First-principles data

* Ti4CrFe3 (P4/mmm): r²SCAN electrons per atom (filled shells, Ti 3d) 2.9, band centre from the Fermi level (filled shells, Ti 3d) -2.07 eV, electrons per atom (filled shells, Cr 3d) 5.2, band centre from the Fermi level (filled shells, Cr 3d) -1.60 eV, electrons per atom (filled shells, Fe 3d) 7.0, band centre from the Fermi level (filled shells, Fe 3d) -1.86 eV